r²SCAN run on tetragonal AgZr₄Hf (P4/mmm), neutral Zr vacancy defect (next to 4 Ag and 8 Zr), 24-atom cell finished: average outward movement of the atoms coordinating the defect site = -0.065 Å, maximum host-atom displacement Δr_max = 0.158 Å
HISS run on MgNi4Ga3 (R-3m), (10-10) surface, 5.9 Å film finished: computed band-gap energy = 0.00 eV
TASK run on BaPdGe (P213), (110) surface, 14.3 Å film finished: work function Φ = 1.63 eV
M08-HX run on orthorhombic FeAc₂N₃ (Immm), O on the N site (next to 2 Fe), 1 in 18 (remark: doubtful) finished: cell spin magnetic moment = 0.000 Bohr magnetons, maximum spin magnetic moment on a single atom = 3.204 Bohr magnetons
r²SCAN run on (010) monoclinic Ge₆SiC surface (Cm), 7.5 Å film finished: surface energy σ = 0.86 J/m2
HLE17 run on hexagonal Ga₂Fe₂S₅ (P6₃/mmc) (remark: not the ground state) finished: density of electronic states g(E) within roughly 0.4 eV on either side of the Fermi level = 0.558 states/eV per atom, DOS spin polarization near E_F = -96.90 %, maximum spin magnetic moment on a single atom = 3.485 Bohr magnetons
r²SCAN run on rhombohedral Ga₃Zn₃Hf (R3̄m) finished: length of lattice vector a = 5.503 Å, c = 14.18 Å
PET-MAD-S 1.6 (machine-learned potential) run on hexagonal Hf₃N (P6₃22) finished: E_f = -1.06 eV atom⁻¹
N12 run on Ca2CdSbBi (Cmc21), (100) surface, 9.3 Å film finished: E_vac − E_VBM = 3.55 eV
r²SCAN run on (001) monoclinic HfCu₂S₂Se surface (C2/m), 13.3 Å film finished: surface energy σ = 0.44 J/m2
r²SCAN run on Sn2NiF6 (P-3) finished: hole conductivity effective mass (directional harmonic mean) = 2.998 mₑ, maximum spin magnetic moment on a single atom = 1.752 Bohr magnetons
r²SCAN+D3(BJ)+SOC run on (001) orthorhombic ZnCu₆Pt₅ surface (Immm), 5.7 Å film finished: density of electronic states g(E) within roughly 0.2 eV on either side of the Fermi level = 0.548 states/eV per atom